Simulation summary

(0001)-oriented wurtzite Al0.67Sc0.33N between shorted (111)-oriented platinum electrodes, 8 cation planes thick, ordered alloy with zigzag chains of the rarer cation, fcc Pt strained to fit the film, abrupt single-domain model, with 1/3 H added for each outermost cation at its top interface, polarized toward the top interface, at the interface that the polarization points away from / r2SCAN+rVV10 (remark: not checked against measurements) / surface density of contacts between the film's N and the electrode's Pt: 10.9 per nm² / minimum d(N–Pt) across the interface (film N, electrode Pt): 2.09 angstrom / average length of interfacial contacts between N atoms of the film and Pt atoms of the electrode: 2.12 angstrom / surface density of contacts between the film's Sc and the electrode's Pt: 14.5 per nm² / minimum d(Sc–Pt) across the interface (film Sc, electrode Pt): 2.66 angstrom / average length of interfacial contacts between Sc atoms of the film and Pt atoms of the electrode: 3.32 angstrom